We ran r2SCAN+rVV10 on an N atom (in H7NSi3; bonded to 3 Si) of reacted trisilylamine (split into H7NSi3 (on N) and 2 × H (on Ga)) on clean GaN(10$\bar{1}$0) (coverage 1.01 per nm²) (remark: other products may be lower) and found that its d$_{min}$(N–Si) is 1.72 Å, its d$_{max}$(N–Si) is 1.76 Å and its height above the topmost non-hydrogen atom of the adsorbate-free surface is 2.4 Å.

We ran HSE06-D3(BJ)//r2SCAN+rVV10 with a CCSD(T) cluster correction on the etch step (*O)3Si(SH) + H2O(g) → (*O)2Si(OH)(SH) + *OH (H2O breaking the Si-O back bond) on α-cristobalite SiO2(101) with 4.9 single silanols per nm² (1.63 nm² cell) (remark: r2SCAN+rVV10 missed its lab check on barriers) and found that its forward barrier from the adsorbed state is 2.14 eV.

When a chromium–gold defect pair (Cr$_{i}$–Au$_{Si}$) in Si-I (net spin 2 μB at charge +1 and 3 μB at charge 0) is calculated with r2SCAN + one-dimensional multiphonon theory with HSE06 coupling (remark: may be a broken-symmetry spin state; from an extrapolated curve; other routes probably dominate; such values missed their lab check badly, and real capture can be far faster), the direct nonradiative multiphonon hole capture cross section at T = 300 K, initial charge state 0 is 9.7e-15 cm².

We ran r²SCAN on an O atom (bonded to 2 In and 2 Zn; 2.49 Å from the defect) at an O vacancy with one H 3.4 Å away (charge -1; as H on metal; the missing O was bonded to 3 In and 1 Zn; the metals nearest to the vacant site are Zn at 1.6 Å, In at 1.9 Å, In at 1.9 Å, In at 2.8 Å and In at 3.4 Å) in non-crystalline In-Zn oxide of metal composition In:Zn = 1:1 (remark: not checked against measurements; a learned potential made the glass; it may ionize in a larger cell; metals trap two of the electrons, and in HSE06 such forms are almost never as stable as charge +1; without the cell's charged background, about 0.2 eV higher per unit of positive charge; with the core hole its sign may differ) and found that its O 1s binding energy shift in the initial-state approximation, relative to the O mean in the pristine film is 0.04 eV and its defect-induced initial-state shift in the O 1s binding energy of the same atom is 0.33 eV.

When the oxygen vacancy near the interface between a HfO$_2$/SiO$_2$ stack and Si$_{0.5}$Ge$_{0.5}$(001) strained to the silicon lattice (1.1 Å into the amorphous SiO2 from interface 1, the upper (001) face of Si0.5Ge0.5 against SiO2, total charge 0, reaction: Si-Si + H2O → Si-OH + H-Si) is calculated with RPBE (remark: one path at one site in one model; may include a change elsewhere in the stack; not checked against measurements), the barrier for the forward reaction is 0.93 eV, the energy of the transition state relative to the final state is 2.20 eV and the energy of reaction (final minus initial state) is -1.27 eV.

We ran HSE on a vacancy–scandium defect pair (VC–ScSi) in 4H-SiC (on the hexagonal site of C and the quasi-cubic site of Si, net spin 0 μB at charge -1 and 1 μB at charge -2) (remark: the spin is unsure; a lower electronic state was found; such values missed their lab check) and found that its relaxation energy in charge state -1, from the equilibrium geometry of charge state -2 is 0.48 eV, its Huang–Rhys factor S for relaxation in charge state -1 from the geometry of charge state -2 is 9.9, its effective mode energy in charge state -1, one-dimensional -1/-2 configuration coordinate is 43 meV, its relaxation energy in charge state -2, from the equilibrium geometry of charge state -1 is 0.49 eV, its Huang–Rhys factor S for relaxation in charge state -2 from the geometry of charge state -1 is 9.7 and its effective mode energy in charge state -2, one-dimensional -1/-2 configuration coordinate is 45 meV.

When gaseous Hf(SiH3)(NMe2)3 (name: tris(dimethylamido)(silyl)hafnium) is calculated with B2GP-PLYP-D3(BJ)//ωB97X-D3(BJ) (remark: not checked against measurements; the ion is at best metastable), the E(neutral) − E(anion) at the anion's equilibrium geometry is 0.29 eV.

We ran GGA-PBEsol on Hf$_{0.5}$Zr$_{0.5}$O$_2$:Ca (Pca2₁, 6.25% cation-site substitution, 3.12% of O sites vacant for charge balance) ((001) film at +2% biaxial strain, one quasi-random Hf15Zr15Ca2O62 cell, uniform polarization reversal with oxygen crossing the cation planes, through Pbcm) (remark: not checked against measurements) and found that its polarisation switching barrier is 144.2 meV per formula unit, its relative energy of the reversed state (initial state = 0, dopants not redistributed) is 1.1 meV per formula unit and its P$_s$ = ΔP/2 along the c axis is 65.8 μC cm⁻².